Simulation summary

Calculations on ordered Sr0.5Ca0.5O in #164 with DFT-LDA (remark: doubtful: it includes the strain energy of another functional's geometry) yield a relative energy taking the P-3m1 atomic ordering with 25% unlike-species pairs as zero of 0.749 meV per atom.

Calculations on Zr2PdAuGa2 in P3m1 (P3m1 order with 25% unlike pairs) with HSE (remark: doubtful: it includes the strain energy of another functional's geometry) yield a relative energy taking the P-3m1 atomic ordering with 25% unlike-species pairs as zero of -4.310 meV per atom.

Calculations on NbSeS in #156 with MS0 (remark: doubtful: it includes the strain energy of another functional's geometry) yield a relative energy taking the P-3m1 atomic ordering with 25% unlike-species pairs as zero of -0.945 meV per atom.